{"formula": "Si(110), with one H on each top Si atom", "case": "reaction Si-H* + MoOCl4 → Si-MoOCl3* + HCl, 1.25 nm² cell", "xc": "r2SCAN+rVV10", "remark": "this method missed its lab check on barriers; a lower path may exist; a spin crossing wasn't calculated; its electronic state is in doubt", "apparent barrier (transition state vs. separated reactants) [eV]": 0.70}
{"formula": "bare W(110) surface", "case": "reaction Hf(NMe2)4 → Hf(NMe2)3* + NMe2* (Hf(NMe2)4 = tetrakis(dimethylamido)hafnium) at a full inhibitor layer of pinacolborane (bound by HBpin → BC6H12O2* + ½ H2; 2.7 per nm²), 1.48 nm² surface unit cell", "xc": "optB88-vdW//r2SCAN+rVV10", "remark": "not checked against measurements; from a constrained structure, not a true saddle; the inhibitors move aside, over an unknown barrier", "apparent barrier (transition state vs. separated reactants) [eV]": 4.14, "surface reaction barrier starting from the adsorbed state [eV]": 5.12, "E_TS(inhibited) − E_TS(uninhibited), each at its best site [eV]": 7.11}
{"formula": "non-crystalline SiO₂ with 4.1 surface OH groups per square nanometer", "case": "reaction Ru(tmm)(CO)3 → Ru(tmm)(CO)2* + CO (Ru(tmm)(CO)3 = tricarbonyl(trimethylenemethane)ruthenium) at a full inhibitor layer of phenylphosphonic acid (bound by PhPO3H2 + OH* → PC6H6O3* + H2O; 3.4 per nm²), 1.45 nm² surface unit cell", "xc": "rev-vdW-DF2//r2SCAN+rVV10", "remark": "not checked against measurements; from a constrained structure, not a true saddle; one patch of a glass that a learned potential made; the slab has a lower form", "apparent barrier (transition state vs. separated reactants) [eV]": 6.08, "surface reaction barrier starting from the adsorbed state [eV]": 6.58, "E_TS(inhibited) − E_TS(uninhibited), each at its best site [eV]": 4.99}
{"formula": "bare Ru(0001)", "case": "reaction [C5H14NSi]* + HfCp2Me2 → Me* + [C5H14NSi]Hf(C5H5)2Me* (HfCp2Me2 = bis(cyclopentadienyl)dimethylhafnium) at a full inhibitor layer of (dimethylamino)trimethylsilane (bound by SiMe3(NMe2) → SiC5H14N* + ½ H2; 1.9 per nm²), 1.57 nm² cell", "xc": "optB88-vdW//r2SCAN+rVV10", "remark": "not checked against measurements; from a constrained structure, not a true saddle", "apparent barrier (transition state vs. separated reactants) [eV]": 0.48, "surface reaction barrier starting from the adsorbed state [eV]": 1.24}
{"formula": "OH-terminated monoclinic HfO₂(1̄11) (2.3 terminal and 2.3 bridging OH nm⁻²)", "case": "reaction O-H* + RuO4 → O-RuO3(OH)*, 1.31 nm² surface unit cell", "xc": "r2SCAN+rVV10", "remark": "this method missed its lab check on barriers; a lower path may exist; the reference surface relaxed to a lower form; the surface rearranged as it relaxed", "apparent barrier (transition state vs. separated reactants) [eV]": -0.30}
{"formula": "bare Cu(110) surface", "case": "reaction MoO2Cl2 → MoO2Cl* + Cl* at a full inhibitor layer of butanethiol (bound by BuSH → C4H9S* + ½ H2; 5.6 per nm²), 1.08 nm² surface unit cell", "xc": "rev-vdW-DF2//r2SCAN+rVV10", "remark": "not checked against measurements; the inhibitors move aside, over an unknown barrier; the top may be a constrained point on the way into the layer", "apparent barrier (transition state vs. separated reactants) [eV]": 1.77}
{"formula": "bare Co(0001)", "case": "reaction Ru(EtCp)2 → Ru(EtCp)* + EtCp* (Ru(EtCp)2 = bis(ethylcyclopentadienyl)ruthenium) at a full inhibitor layer of butylphosphonic acid (bound by BuPO3H2 → PC4H10O3* + ½ H2; 5.4 per nm²), 1.47 nm² cell", "xc": "r2SCAN+rVV10", "remark": "not checked against measurements; a surface atom is drawn up, over an unknown barrier; the top may be a constrained point on the way into the layer", "apparent barrier (transition state vs. separated reactants) [eV]": 4.37, "E_TS(inhibited) − E_TS(uninhibited), each at its best site [eV]": 4.99}
{"formula": "bare Mo(110)", "case": "reaction Mo(CO)6 → Mo(CO)5* + CO* at a full inhibitor layer of diethyl sulfide (bound by Et2S → C2H5S* + C2H5*; 2.6 per nm²), 1.54 nm² cell", "xc": "rev-vdW-DF2//r2SCAN+rVV10", "remark": "not checked against measurements; other bonds change too; the inhibitors move aside, over an unknown barrier; the top may be a constrained point on the way into the layer", "apparent barrier (transition state vs. separated reactants) [eV]": 1.10, "E_TS(inhibited) − E_TS(uninhibited), each at its best site [eV]": 5.72}
{"formula": "bare cubic TaN(100), distorted", "case": "reaction Ru(EtCp)(dmpd) → C14H19Ru* + H* (by C-H scission, on the surface's metal atoms; Ru(EtCp)(dmpd) = (2,4-dimethylpentadienyl)(ethylcyclopentadienyl)ruthenium), 1.54 nm² surface unit cell", "xc": "optB88-vdW//r2SCAN+rVV10", "remark": "r2SCAN+rVV10 missed its lab check on barriers; a higher saddle may lie on the way; a structure isn't fully relaxed; its electronic state is in doubt; other bonds change too; the ideal slab's distortion is peculiar to this cell", "apparent barrier (transition state vs. separated reactants) [eV]": -1.55}
{"formula": "amorphous Ta2O5 with 4.7 OH per nm²", "case": "reaction O-H* + MoCl5 → O-MoCl4* + HCl at a full inhibitor layer of butanethiol (bound by BuSH + OH* → C4H9S* + H2O; 3.1 per nm²), less one molecule per cell,, 1.27 nm² cell", "xc": "HSE06-D3(BJ)//r2SCAN+rVV10", "remark": "not checked against measurements; from a constrained structure, not a true saddle; one patch of a glass that a learned potential made; the products lie above the transition state; the slab has a lower form", "apparent barrier (transition state vs. separated reactants) [eV]": -1.54, "E_TS(inhibited) − E_TS(uninhibited), each at its best site [eV]": 0.92}
{"formula": "clean TiN(100)", "case": "reaction TiI4 → TiI3* + I* at a full inhibitor layer of aniline (bound by aniline → C6H6N* + ½ H2; 4.5 per nm²), 1.78 nm² surface unit cell", "xc": "optB88-vdW//r2SCAN+rVV10", "remark": "not checked against measurements; an unconfirmed saddle", "apparent barrier (transition state vs. separated reactants) [eV]": 1.48, "surface reaction barrier starting from the adsorbed state [eV]": 2.12, "E_TS(inhibited) − E_TS(uninhibited), each at its best site [eV]": 4.78}
{"formula": "hydroxylated monoclinic ZrO2(-111), with 4.5 bridging OH per nm², carrying the product of O-H* + Ru(PhEt)(Et-chd) → O-Ru(PhEt)(Et-chd·H)*", "case": "reaction Ru(PhEt)(Et-chd·H)* + H2 → RuH(PhEt)(Et-chd·H)* + H* (with that H on an atom that held the fragment), 1.33 nm² surface unit cell", "xc": "rev-vdW-DF2//r2SCAN+rVV10", "remark": "not checked against measurements; a higher saddle may lie on the way; a lower path may exist; an unconfirmed saddle; the reference surface relaxed to a lower form; the surface rearranged as it relaxed", "apparent barrier (transition state vs. separated reactants) [eV]": 0.95}
{"formula": "non-crystalline Al₂O₃ with 7.2 surface OH groups per square nanometer", "case": "reaction O-H* + ZnEt2 → O-ZnEt* + C2H6 (ZnEt2 = diethylzinc) at a full inhibitor layer of aniline (bound by aniline + OH* → C6H6N* + H2O; 4.5 per nm²), 1.11 nm² surface unit cell", "xc": "r2SCAN+rVV10", "remark": "not checked against measurements; one patch of a glass that a learned potential made; the slab has a lower form", "apparent barrier (transition state vs. separated reactants) [eV]": 1.36, "surface reaction barrier starting from the adsorbed state [eV]": 1.86, "E_TS(inhibited) − E_TS(uninhibited), each at its best site [eV]": 2.07, "energy of the adsorbed products relative to the separated reactants [eV]": -1.15, "net reaction energy with reactants and products at infinite separation [eV]": -0.93}
{"formula": "a-MoO₃ surface (4.1 OH nm⁻²) representing the native oxide of molybdenum", "case": "reaction O-[C6H11]* + Ru(EtCp)2 → O-Ru(EtCp)* + [C6H11]EtCp (Ru(EtCp)2 = bis(ethylcyclopentadienyl)ruthenium) at a full inhibitor layer of 3-hexyne (bound by hexyne + H* → C6H11*; 2.7 per nm²), less one molecule per cell,, 1.46 nm² surface unit cell", "xc": "optB88-vdW//r2SCAN+rVV10", "remark": "not checked against measurements; one patch of a glass that a learned potential made", "apparent barrier (transition state vs. separated reactants) [eV]": 2.46, "surface reaction barrier starting from the adsorbed state [eV]": 3.56, "energy of the adsorbed products relative to the separated reactants [eV]": 1.02, "net reaction energy with reactants and products at infinite separation [eV]": 0.67}
{"formula": "wurtzite CoO(0001) with 5.7 bridging OH per nm² (a model of cobalt's native oxide)", "case": "reaction Ru(PhEt)(Et-chd) → C16H21Ru* + H* (by C-H scission, and then H2O leaves to the gas, taking the surface's OH with it; Ru(PhEt)(Et-chd) = (1-ethyl-1,4-cyclohexadiene)(ethylbenzene)ruthenium), 1.40 nm² cell", "xc": "r2SCAN+rVV10", "remark": "this method missed its lab check on barriers; a lower path may exist", "apparent barrier (transition state vs. separated reactants) [eV]": 0.22}
{"formula": "a-WO₃ with 4.1 OH/nm² (W native oxide model)", "case": "reaction O-H* + HfCl4 → O-HfCl3* + HCl at a full inhibitor layer of butylphosphonic acid (bound by BuPO3H2 + OH* → PC4H10O3* + H2O; 1.4 per nm²), 1.46 nm² surface unit cell", "xc": "rev-vdW-DF2//r2SCAN+rVV10", "remark": "not checked against measurements; one patch of a glass that a learned potential made", "apparent barrier (transition state vs. separated reactants) [eV]": -0.20, "surface reaction barrier starting from the adsorbed state [eV]": 0.76, "E_TS(inhibited) − E_TS(uninhibited), each at its best site [eV]": 0.41, "energy of the adsorbed products relative to the separated reactants [eV]": -0.87, "net reaction energy with reactants and products at infinite separation [eV]": -0.54}
{"formula": "a-Si₃N₄ with 4.3 NH₂/nm² and 4.3 NH/nm²", "case": "reaction N-H* + Ru(EtCp)2 → N-Ru(EtCp)* + EtCpH (Ru(EtCp)2 = bis(ethylcyclopentadienyl)ruthenium) at a full inhibitor layer of 1,2-ethanedithiol (bound by ethanedithiol + NH2* → C2H5S2* + NH3; 3.4 per nm²), 1.16 nm² surface unit cell", "xc": "HSE06-D3(BJ)//r2SCAN+rVV10", "remark": "not checked against measurements; an unconfirmed saddle; its edge-sharing tetrahedra may be unusually reactive; one patch of a glass that a learned potential made; the reference layer relaxed to a lower form; the slab has a lower form", "apparent barrier (transition state vs. separated reactants) [eV]": 2.91, "E_TS(inhibited) − E_TS(uninhibited), each at its best site [eV]": 1.24}
{"formula": "bare C54-phase TiSi₂(001)", "case": "reaction Mo(PhEt)2 → C16H19Mo* + H* (by C-H scission; Mo(PhEt)2 = bis(ethylbenzene)molybdenum), 1.57 nm² surface unit cell", "xc": "r2SCAN+rVV10", "remark": "this method missed its lab check on barriers; a higher saddle may lie on the way; a structure isn't fully relaxed; crowded by its periodic images; the slab has a lower form", "apparent barrier (transition state vs. separated reactants) [eV]": -2.37}
{"formula": "hydroxylated rutile SnO₂(110) (4.7 terminal and 4.7 bridging OH per nm²)", "case": "reaction O-H* + Ru(tmm)(CO)3 → O-Ru(CO)3(tmm·H)* (Ru(tmm)(CO)3 = tricarbonyl(trimethylenemethane)ruthenium) at a full inhibitor layer of (dimethylamino)trimethylsilane (bound by SiMe3(NMe2) + H* → SiC3H9* + C2H7N; 2.3 per nm²), less one molecule per cell,, 1.29 nm² surface unit cell", "xc": "HSE06-D3(BJ)//r2SCAN+rVV10", "remark": "not checked against measurements; sensitive to the slab's thickness", "apparent barrier (transition state vs. separated reactants) [eV]": 0.68, "surface reaction barrier starting from the adsorbed state [eV]": 1.44, "E_TS(inhibited) − E_TS(uninhibited), each at its best site [eV]": 0.03, "energy of the adsorbed products relative to the separated reactants [eV]": -0.57}
{"formula": "hydroxylated hexagonal La₂O₃(0001) slab with a surface OH concentration of 10.0 nm⁻²", "case": "reaction O-H* + Hf(NMe2)4 → O-Hf(NMe2)3* + HNMe2 (Hf(NMe2)4 = tetrakis(dimethylamido)hafnium) at a full inhibitor layer of butanethiol (bound by BuSH + OH* → C4H9S* + H2O; 5.8 per nm²), less one molecule per cell,, 1.20 nm² surface unit cell", "xc": "optB88-vdW//r2SCAN+rVV10", "remark": "not checked against measurements; from a constrained structure, not a true saddle; the slab has a lower form; the surface has many forms, and lower ones may exist", "apparent barrier (transition state vs. separated reactants) [eV]": 4.43, "surface reaction barrier starting from the adsorbed state [eV]": 5.44, "E_TS(inhibited) − E_TS(uninhibited), each at its best site [eV]": 6.03}